Simulation summary

When a neutral N atom on C's site in 4H-polytype SiC(000-1) covered by H (surface cell area 0.98 nm²) is calculated with HSE06-D3(BJ)//r²SCAN+rVV10 (remark: r2SCAN+rVV10 missed its lab check), the segregation energy, E(atomic layer 3) − E(atomic layer 5) is 0.10 eV and the segregation energy from the fifth atomic layer to the top atomic layer, with that site's H gone to the gas as ½ H2 (negative if favourable) is -1.56 eV.